We ran HSE06 (partly with r²SCAN force constants) + T-matrix and Boltzmann transport on an antimony atom occupying a gallium lattice site in Ga1 P1 (charge +2, defect conc. 1E20 cm-3, w/o free-carrier scattering) (remark: the same calculation in r2SCAN missed its lab check on dopants that give free carriers; the defect's scattering is probably a little low) and found that its thermal conductivity (lattice part, 200 K) is 91.6 W/m·K, its thermal conductivity (lattice part, 400 K) is 49.3 W/m·K and its thermal conductivity (lattice part, 600 K) is 33.9 W/m·K.

We ran PBEsol on HSE06 geometries on the complex formed by a titanium atom occupying a silicon lattice site and a vacancy on the carbon sublattice in 4H-SiC (4H polytype, charge +1, spin 1/2, on the hexagonal site of C and the quasi-cubic site of Si, about Cs symmetry, nucleus: C with 4 Si at 1.88 to 1.90 Å, 5.74 Å from the atom with the most spin) and found that its ¹³C isotropic hyperfine parameter a_iso is 8.04 MHz, its axial component b of the carbon-13 hyperfine tensor (A∥ = a + 2b) is 1.36 MHz and its atomic spin population (Voronoi partitioning) is 0.013 electrons.

We ran r²SCAN ΔSCF on r²SCAN+rVV10 geometries on a surface Ru atom (bonded to 2 H and 9 Ru; level with the adsorbate-free surface's top heavy atom) beside reacted ClF3 (split into ClF2 (on Ru) and F (on Ru)) on H/Ru(0001) (1 ML, fcc hollow) (0.99 nm⁻² coverage) (remark: its lab check passed, but had no case like this; other products may be lower) and found that its Fermi-referenced Ru 3d5/2 XPS binding energy calibrated to a single measured peak is 279.71 eV, its ΔEB(Ru 3d5/2) relative to the substrate line is -0.28 eV, its Ru 3d5/2 initial-state shift vs. the substrate line is -0.22 eV and its relaxation contribution to the Ru 3d5/2 chemical shift with respect to the substrate peak is -0.06 eV.

We ran r²SCAN+rVV10//rev-vdW-DF2 on the elementary step cyclo[C(CH2CH3)(O)CHCHCHCH]* → cyclo[C(CH2CH3)(O)CHCCHCH]* + H* on the Rh(211) surface (remark: the same calculation in rev-vdW-DF2 missed its lab check; the slab's lower magnetic state isn't used) and found that its activation energy (Ea) relative to the adsorbed reactant state is 0.75 eV.

We ran r²SCAN+rVV10//rev-vdW-DF2 on the (100) surface of RuAl (space group Pm-3m) (outer planes as cut: Al/Ru/Al/Ru at depths of 0.0/1.5/3.0/4.5 Å) (remark: not checked against measurements) and found that its vacuum work function is 3.2 eV.

When an In atom (bonded to 5 O; 3.23 Å from the defect) at interstitial H (charge +1; as a hydroxyl; nearest metals Ga at 2.3 Å, In at 2.8 Å, In at 2.9 Å, In at 3.2 Å and In at 3.3 Å) in InGaZnO4 (amorphous, low density, 5.53 g/cm³) is calculated with HSE06 on r²SCAN geometries (remark: such values missed their lab check, which had only other elements; a learned potential made the glass; the sign means little, as η is near 1), the indium-115 quadrupolar coupling C_Q is 174 MHz.

When the reaction SiHCl3* → SiCl3* + H* on Ni-terminated δ-Ni2Si(100) (axes b < a < c) is calculated with optB88-vdW//rev-vdW-DF2 (remark: the same calculation in rev-vdW-DF2 missed its lab check; it probably has a faster way to split), the activation energy (Ea) relative to the adsorbed reactant state is 0.03 eV and the ETS relative to the gas-phase reactant is -1.48 eV.

When tetragonal (P42/nmc) Hf0.5Zr0.5O2 with Ca on 6.25% of the cation sites and compensating vacancies on 3.12% of the O sites (clamped to the polar phase's (001) plane at +2% biaxial strain, in its own lowest orientation, one quasi-random Hf15Zr15Ca2O62 cell) is calculated with DFT (LDA) (remark: the same calculation in r2SCAN+rVV10 missed its lab check; the tetragonal cell is distorted, and is tetragonal only on average), the mean static relative permittivity at constant strain is 31.9, the strain-clamped static relative permittivity normal to the film, fourfold axis perpendicular to the film normal is 37.4, the lowest principal clamped static permittivity ε^S is 24.6, the middle principal static relative permittivity at fixed strain is 30.3 and the highest principal component of the static clamped-strain permittivity is 40.8.

When a free-standing [100] NW (diameter 1.64 nm) of Co1 Si2 (space group Fm-3m) (periodic Co30Si60 cell of 90 atoms, current parallel to the wire, at 300 K) is calculated with DFT-r2SCAN (remark: not checked against measurements; partly reconstructed from the ideal cut; the k-mesh may miscount a channel), the ballistic conductance is 6.14 G₀, the area-normalized ballistic conductance is 0.225 ×10¹⁵ S/m², the area-normalized ballistic conductance relative to bulk is 0.284 and the σ/σ_bulk in the constant relaxation time approximation with τ = τ_bulk is 0.0834.

We ran DFT-r2SCAN on the 108 O atoms in amorphous Ga2O3 (a-Ga2O3) (pristine structure from quench run 3) (remark: not checked against measurements; a learned potential made the glass) and found that its σ of the initial-state O 1s CLS over atoms is 0.35 eV, its most negative initial-state O 1s XPS chemical shift from the mean binding energy is -0.97 eV and its maximum initial-state O 1s binding-energy shift relative to the mean over these atoms is 0.91 eV.

When cyclo[C(CH2CH3)(O)CHCHCHCH]* → CH3CH2C(O)CHCHCHCH* on Ir(111) is calculated with r²SCAN+rVV10//rev-vdW-DF2 (remark: the same calculation in rev-vdW-DF2 missed its lab check), the activation energy (Ea) relative to the adsorbed reactant state is 0.74 eV.

When CH3CCHCCH2(ads) on Al3Sc(111) with Al/Sc termination is calculated with rev-vdW-DF2, the total net Bader charge summed over the adsorbate atoms is -2.39 e, the ΔΦ upon adsorption (1 adsorbate per 1.16 nm²) is -0.34 eV and the highest harmonic vibrational frequency of the adsorbate is 3068 cm⁻¹.